CrCoAl$_{5}$ (P4/mmm) by DFT (r2SCAN) → formation energy from the elements -0.3 eV/atom
Cu$_{8}$Ag (Immm) by DFT (r2SCAN) → formation energy from the elements 0.0 eV/atom